Relaxed structures from a DFT study of these cases:
- RuO4 adsorbed on a full inhibitor layer of 1-hexyne (bound by BuCCH → C6H9* + ½ H2; 6.3 per nm²) on bare Ru(0001)
- the reaction [C6H8]H* + RuO4 → [C6H8]ORuO2(OH)* at a full inhibitor layer of 1-hexyne (bound by BuCCH → C6H9* + ½ H2; 6.3 per nm²) on bare Ru(0001)
- the reaction RuO4 → RuO3* + O* at a full inhibitor layer of 1-hexyne (bound by BuCCH → C6H9* + ½ H2; 6.3 per nm²) on bare Ru(0001)
- RuO4 adsorbed on a full inhibitor layer of 1-hexyne (bound by BuCCH → C6H9* + ½ H2; 6.3 per nm²), less one molecule per cell, on bare Ru(0001)
- the reaction [C6H9]* + RuO4 → [C6H9]O2RuO2* at a full inhibitor layer of 1-hexyne (bound by BuCCH → C6H9* + ½ H2; 6.3 per nm²), less one molecule per cell, on bare Ru(0001)
- the reaction RuO4 → RuO4* (between the inhibitors) at a full inhibitor layer of 1-hexyne (bound by BuCCH → C6H9* + ½ H2; 6.3 per nm²), less one molecule per cell, on bare Ru(0001)
- the reaction RuO4 → RuO3* + O* at a full inhibitor layer of 1-hexyne (bound by BuCCH → C6H9* + ½ H2; 6.3 per nm²), less one molecule per cell, on bare Ru(0001)

They can include metastable forms and reference structures, such as a clean host or a free molecule. Learned potentials proposed many of the starting structures, and made any amorphous part.

A slab (C54H81O4Ru101), relaxed in r2SCAN+rVV10 with the first 50 atoms held:
240
Lattice="13.485 0 0 -6.7425 11.6784 0 0 0 30" pbc="T T F"
Ru 0 1.557 6
Ru 2.697 1.557 6
Ru 5.394 1.557 6
Ru 8.091 1.557 6
Ru 10.788 1.557 6
Ru -1.349 3.893 6
Ru 1.348 3.893 6
Ru 4.045 3.893 6
Ru 6.742 3.893 6
Ru 9.439 3.893 6
Ru -2.697 6.229 6
Ru 0 6.229 6
Ru 2.697 6.229 6
Ru 5.394 6.229 6
Ru 8.091 6.229 6
Ru -4.046 8.564 6
Ru -1.349 8.564 6
Ru 1.348 8.564 6
Ru 4.045 8.564 6
Ru 6.742 8.564 6
Ru -5.394 10.9 6
Ru -2.697 10.9 6
Ru 0 10.9 6
Ru 2.697 10.9 6
Ru 5.394 10.9 6
Ru 1.348 0.779 8.126
Ru 4.045 0.779 8.126
Ru 6.742 0.779 8.126
Ru 9.439 0.779 8.126
Ru 12.136 0.779 8.126
Ru 0 3.114 8.126
Ru 2.697 3.114 8.126
Ru 5.394 3.114 8.126
Ru 8.091 3.114 8.126
Ru 10.788 3.114 8.126
Ru -1.349 5.45 8.126
Ru 1.348 5.45 8.126
Ru 4.045 5.45 8.126
Ru 6.742 5.45 8.126
Ru 9.439 5.45 8.126
Ru -2.697 7.786 8.126
Ru 0 7.786 8.126
Ru 2.697 7.786 8.126
Ru 5.394 7.786 8.126
Ru 8.091 7.786 8.126
Ru -4.046 10.121 8.126
Ru -1.349 10.121 8.126
Ru 1.348 10.121 8.126
Ru 4.045 10.121 8.126
Ru 6.742 10.121 8.126
Ru 0.005 1.546 10.199
Ru 2.71 1.566 10.215
Ru 5.402 1.552 10.224
Ru 8.082 1.551 10.222
Ru 10.787 1.557 10.214
Ru -1.337 3.907 10.248
Ru 1.349 3.881 10.242
Ru 4.038 3.902 10.237
Ru 9.45 3.908 10.228
Ru -2.683 6.238 10.216
Ru 5.4 6.223 10.23
Ru 8.089 6.224 10.221
Ru -1.337 8.548 10.239
Ru 1.34 8.548 10.233
Ru -4.03 8.569 10.222
Ru 4.041 8.561 10.224
Ru -5.398 10.893 10.216
Ru -2.697 10.905 10.222
Ru 2.707 10.908 10.209
Ru 5.399 10.892 10.21
Ru 6.748 3.938 10.272
Ru 2.69 6.221 10.255
Ru -0.005 6.251 10.312
Ru 6.737 8.6 10.268
Ru -0.006 10.936 10.258
Ru 4.077 0.718 12.32
Ru 9.425 0.729 12.307
Ru 1.364 0.832 12.276
Ru 12.122 0.785 12.294
Ru -0.083 3.04 12.298
Ru 5.381 3.132 12.324
Ru 8.128 3.127 12.33
Ru 10.78 3.08 12.262
Ru 1.376 5.366 12.34
Ru 4.077 5.401 12.343
Ru 9.45 5.391 12.327
Ru -2.657 7.721 12.346
Ru 2.677 7.733 12.337
Ru 5.372 7.791 12.336
Ru 8.13 7.814 12.314
Ru -4.06 10.072 12.325
Ru -1.38 10.121 12.346
Ru 1.388 10.139 12.295
Ru 4.077 10.067 12.319
Ru 2.697 3.103 12.377
Ru -1.335 5.342 12.435
Ru 6.765 0.679 12.582
Ru 6.784 5.36 12.608
Ru 0.021 7.683 12.646
Ru 6.747 10.031 12.6
C 5.291 1.808 13.7
C 8.261 1.825 13.73
C 5.249 6.472 13.738
C 8.317 6.555 13.716
C 1.515 8.894 13.713
C 5.227 11.188 13.733
C -5.185 11.273 13.687
C -1.505 8.814 13.75
C -0.47 4.313 14.009
C 8.332 0.551 14.144
C -5.22 10.01 14.145
C 5.189 0.552 14.155
C 5.266 5.212 14.192
C 8.358 5.295 14.175
C -1.534 7.551 14.207
C 1.629 7.674 14.229
C 5.191 9.92 14.166
O 2.794 3.134 14.306
O 0.749 4.779 14.448
C -0.777 3.034 14.566
H 10.555 3.096 14.594
H 11.257 1.545 15.072
C 11.387 2.626 15.147
O 0.227 2.411 15.235
H 4.646 3.577 15.357
H 5.696 8.315 15.442
H 4.012 8.692 15.376
C 5 9.159 15.431
H -2.422 10.794 15.435
H 2.806 11.069 15.387
C 1.81 11.524 15.431
C 5.255 4.472 15.479
C 8.63 4.733 15.523
H -2.358 6.072 15.481
C -1.623 6.881 15.539
C -5.091 9.474 15.522
H 1.125 10.675 15.508
C -1.659 11.575 15.484
H 8.167 3.749 15.645
H 9.704 4.551 15.558
H 3.004 6.874 15.558
C 1.939 7.126 15.569
H -4.193 8.854 15.559
Ru 1.694 3.512 15.699
H 6.266 4.098 15.658
H 1.426 6.18 15.724
H -0.666 6.383 15.729
H 7.567 8.795 15.75
H -0.728 11.035 15.685
H -4.123 11.21 16.341
H -5.843 11.322 16.317
H 3.813 1.331 16.49
H 8.834 6.616 16.527
C -5.025 10.625 16.527
C 4.805 0.88 16.622
H 7.469 1.262 16.643
H 9.194 1.543 16.578
H 5.516 1.709 16.562
C 11.363 3.061 16.632
H 3.697 5.425 16.611
H 7.219 5.961 16.603
H -1.356 8.724 16.645
C 8.439 0.754 16.651
H -1.596 4.02 16.734
C 4.769 5.252 16.699
C 8.275 5.684 16.664
C -1.95 7.806 16.715
H -2.993 8.123 16.666
H 0.608 8.393 16.707
H 2.268 8.944 16.703
C 5.112 9.959 16.725
H 6.045 10.52 16.748
H 5.242 6.239 16.753
C 1.645 8.044 16.753
H 4.319 10.71 16.758
H 10.332 3.252 16.936
H -0.575 1.681 17.246
O 2.121 3.705 17.317
C 11.953 2.051 17.616
H 11.286 1.183 17.674
H 4.578 3.464 17.826
H 4.099 8.445 17.842
H 5.833 8.305 17.89
C 5.013 9.034 17.933
H 2.82 11.128 17.93
C 4.909 0.203 17.984
C 5.024 4.448 17.965
C 8.582 5.108 18.041
C -5.064 10.192 17.983
H 1.1 10.897 18.034
H -2.577 11.082 18.045
C 1.872 11.67 17.956
H 8.112 4.122 18.145
H 6.101 4.286 18.074
H 9.657 4.929 18.131
H -2.28 6.196 18.101
H 1.284 6.394 18.086
H -0.651 6.816 18.102
H 2.925 6.936 18.066
C -1.699 7.122 18.053
C 1.897 7.302 18.06
H 7.623 9.458 18.133
H -0.861 11.382 18.054
H -4.134 9.675 18.236
H 0.495 0.164 18.726
H 2.216 0.481 18.71
C -5.271 11.387 18.903
C -1.348 2.67 18.995
H -0.594 3.461 18.96
H 8.573 7.021 19.047
H 9.392 1.627 19.143
H 3.816 1.718 19.104
H 7.037 6.164 19.133
C 8.582 0.894 19.18
C 4.748 1.153 19.164
H 7.641 1.445 19.236
H 5.559 1.883 19.193
H 3.364 5.043 19.212
C 4.455 5.063 19.236
C 8.121 6.033 19.158
H -1.533 8.968 19.186
C -2.033 7.998 19.254
C 1.653 8.146 19.302
H -3.104 8.19 19.322
H 0.63 8.525 19.328
H 2.322 9.008 19.328
C 5.028 9.737 19.284
H 11.207 3.113 19.363
H 4.772 6.103 19.362
H 4.24 10.491 19.351
H 5.975 10.243 19.464
H -1.02 1.93 19.728
H -5.21 11.114 19.959
H 8.689 0.324 20.105
H 4.753 0.609 20.111
H 4.781 4.509 20.119
H 8.39 5.649 20.144
H 4.871 9.024 20.096
H -1.723 7.526 20.188
H 1.819 7.568 20.213

A slab (C54H81O4Ru101), relaxed in r2SCAN+rVV10 with the first 50 atoms held:
240
Lattice="13.485 0 0 -6.7425 11.6784 0 0 0 30" pbc="T T F"
Ru 0 1.557 6
Ru 2.697 1.557 6
Ru 5.394 1.557 6
Ru 8.091 1.557 6
Ru 10.788 1.557 6
Ru -1.349 3.893 6
Ru 1.348 3.893 6
Ru 4.045 3.893 6
Ru 6.742 3.893 6
Ru 9.439 3.893 6
Ru -2.697 6.229 6
Ru 0 6.229 6
Ru 2.697 6.229 6
Ru 5.394 6.229 6
Ru 8.091 6.229 6
Ru -4.046 8.564 6
Ru -1.349 8.564 6
Ru 1.348 8.564 6
Ru 4.045 8.564 6
Ru 6.742 8.564 6
Ru -5.394 10.9 6
Ru -2.697 10.9 6
Ru 0 10.9 6
Ru 2.697 10.9 6
Ru 5.394 10.9 6
Ru 1.348 0.779 8.126
Ru 4.045 0.779 8.126
Ru 6.742 0.779 8.126
Ru 9.439 0.779 8.126
Ru 12.136 0.779 8.126
Ru 0 3.114 8.126
Ru 2.697 3.114 8.126
Ru 5.394 3.114 8.126
Ru 8.091 3.114 8.126
Ru 10.788 3.114 8.126
Ru -1.349 5.45 8.126
Ru 1.348 5.45 8.126
Ru 4.045 5.45 8.126
Ru 6.742 5.45 8.126
Ru 9.439 5.45 8.126
Ru -2.697 7.786 8.126
Ru 0 7.786 8.126
Ru 2.697 7.786 8.126
Ru 5.394 7.786 8.126
Ru 8.091 7.786 8.126
Ru -4.046 10.121 8.126
Ru -1.349 10.121 8.126
Ru 1.348 10.121 8.126
Ru 4.045 10.121 8.126
Ru 6.742 10.121 8.126
Ru 0.006 1.543 10.203
Ru 8.084 1.548 10.222
Ru 2.705 1.563 10.216
Ru 5.402 1.552 10.22
Ru 10.787 1.553 10.216
Ru -1.336 3.905 10.248
Ru 1.349 3.878 10.24
Ru 4.038 3.901 10.237
Ru 9.453 3.907 10.226
Ru -2.683 6.233 10.214
Ru 5.4 6.221 10.23
Ru 8.09 6.221 10.218
Ru -1.335 8.548 10.233
Ru 1.343 8.547 10.239
Ru -4.031 8.568 10.211
Ru 4.038 8.561 10.228
Ru -5.4 10.895 10.216
Ru -2.695 10.905 10.216
Ru 2.708 10.907 10.212
Ru 5.398 10.888 10.214
Ru 6.747 3.938 10.269
Ru -0.004 6.25 10.309
Ru 2.691 6.221 10.259
Ru 6.738 8.6 10.262
Ru 0 10.934 10.259
Ru 4.074 0.721 12.308
Ru 9.422 0.728 12.315
Ru 1.362 0.813 12.293
Ru 12.123 0.782 12.297
Ru -0.077 3.039 12.296
Ru 5.382 3.134 12.323
Ru 8.127 3.132 12.321
Ru 10.782 3.077 12.262
Ru 1.371 5.361 12.336
Ru 4.079 5.402 12.345
Ru 9.446 5.391 12.327
Ru -2.656 7.723 12.323
Ru 5.376 7.798 12.332
Ru 8.134 7.809 12.299
Ru -4.062 10.076 12.306
Ru -1.376 10.126 12.335
Ru 1.393 10.135 12.306
Ru 4.076 10.063 12.333
Ru 2.698 3.102 12.369
Ru -1.335 5.338 12.434
Ru 2.68 7.729 12.356
Ru 6.753 0.68 12.579
Ru 6.785 5.36 12.617
Ru 0.022 7.683 12.639
Ru 6.771 10.032 12.603
C 5.285 1.815 13.701
C 8.256 1.836 13.717
C 5.242 6.494 13.735
C 8.312 6.557 13.711
C -1.501 8.818 13.724
C 1.525 8.891 13.735
C 5.242 11.172 13.728
C -5.177 11.257 13.729
C -0.477 4.298 14.012
C 8.282 0.561 14.135
C 5.15 0.563 14.154
C 5.27 5.24 14.198
C 8.361 5.311 14.194
C -1.554 7.551 14.175
C 1.579 7.666 14.245
C 5.225 9.902 14.162
C -5.152 9.986 14.154
O 2.791 3.118 14.296
O 0.748 4.771 14.434
C -0.776 3.036 14.603
H 10.557 3.069 14.572
H 11.265 1.518 15.043
C 11.38 2.599 15.139
O 0.221 2.441 15.298
H 4.411 8.362 15.343
H 4.571 3.682 15.425
H -3.875 8.918 15.417
C 5.154 9.156 15.449
C -4.904 9.297 15.444
H -2.552 10.82 15.378
C 1.696 11.56 15.442
C 5.249 4.533 15.502
H 9.747 4.575 15.531
C 8.668 4.738 15.531
H 2.395 6.205 15.516
H -2.852 6.621 15.525
C -1.805 6.941 15.511
H 7.964 8.398 15.51
H 1.023 10.7 15.493
H 2.702 11.13 15.461
C -1.785 11.593 15.477
H 8.221 3.745 15.641
H -1.223 6.022 15.623
C 1.675 7.026 15.577
H 6.099 8.623 15.586
Ru 1.715 3.546 15.69
H 6.235 4.085 15.66
H 0.725 6.533 15.783
H -0.874 11.053 15.753
H 3.575 1.299 16.388
H 7.254 1.3 16.55
H 5.251 1.768 16.547
H -2.129 8.803 16.549
C 8.234 0.818 16.628
C 4.581 0.904 16.582
H 8.973 1.623 16.574
C 11.305 3.007 16.628
H 8.856 6.597 16.596
H 5.423 10.951 16.623
H -4.477 11.078 16.585
C 4.871 5.385 16.715
C 8.331 5.644 16.717
H 3.82 5.668 16.654
H 7.269 5.889 16.713
H 5.438 6.323 16.727
C -1.543 7.889 16.682
H -0.5 8.21 16.67
H 3.065 8.2 16.744
H 1.443 8.849 16.733
C 4.863 10.013 16.68
C -5.103 10.185 16.67
H 3.808 10.292 16.685
H 7.354 10.551 16.696
H -1.665 3.967 16.766
C 2.015 7.915 16.771
H 10.264 3.187 16.894
H -0.667 1.598 17.271
O 2.208 3.825 17.275
H 11.17 1.128 17.647
C 11.856 1.981 17.616
H 4.565 3.641 17.888
H -3.722 9.117 17.899
C -4.77 9.42 17.943
C 8.359 0.102 17.965
C 4.642 0.251 17.956
C 5.103 4.584 17.989
H 2.22 6.19 18.03
H -2.952 6.99 18.016
C -1.89 7.243 18.018
H 4.657 8.326 18
H 8.148 8.483 17.956
H 6.251 9.018 17.972
C 5.192 9.281 17.975
H -2.737 11.041 17.952
H 0.883 10.966 18.013
H 2.596 11.301 18.021
H 8.272 4.012 18.117
H 6.166 4.329 18.057
H 9.798 4.864 18.086
C 8.715 5.014 18.054
H -1.359 6.287 18.109
H 0.646 6.909 18.066
C 1.71 7.156 18.059
H -1.085 11.56 18.129
H 3.251 1.619 18.915
C -1.478 2.582 19.008
H -0.73 3.38 19
C 4.234 1.175 19.096
H 7.217 1.543 19.116
H 8.961 1.81 19.147
C 8.186 1.039 19.151
H 4.942 1.997 19.209
H 7.225 6.071 19.229
C -1.577 8.123 19.221
H -2.127 9.065 19.182
C 4.863 10.089 19.223
C -5.026 10.194 19.227
H -4.485 11.14 19.234
H 5.333 11.075 19.185
H 3.559 5.313 19.318
C 4.647 5.273 19.267
C 8.291 5.839 19.262
H 5.023 6.298 19.331
H 8.832 6.787 19.306
C 2.071 7.898 19.336
H -0.516 8.371 19.263
H 1.666 8.914 19.338
H 3.789 10.243 19.328
H 7.401 10.428 19.341
H 11.066 3.011 19.364
H 3.151 7.976 19.462
H 12.328 1.836 19.737
H 4.198 0.638 20.046
H 8.253 0.506 20.101
H -4.714 9.623 20.104
H 5.211 9.586 20.128
H 5 4.737 20.152
H 8.489 5.305 20.194
H 1.678 7.381 20.215
H -1.839 7.624 20.157
